Simulation summary

[r²SCAN+rVV10] triclinic Nb2Br8Cl (#2): electron DOS effective mass = 3.8 mₑ, effective density of states for electrons at T = 300 K = 1.9e+20 per cm³, ΔE to next CB (same spin) = 0.17 eV, effective hole mass = 1.6 mₑ, density of states effective mass of holes = 5.4 mₑ, valence band effective density of states N_v at 300 K = 3.1e+20 per cm³
[r2SCAN] monoclinic NaBe2InF8 (#12): electron DOS effective mass = 0.89 mₑ, effective density of states for electrons at T = 300 K = 2.1e+19 per cm³, energy separation between the two lowest conduction bands = 3.54 eV, effective hole mass = 8.2 mₑ, density of states effective mass of holes = 9.6 mₑ, valence band effective density of states N_v at 300 K = 7.5e+20 per cm³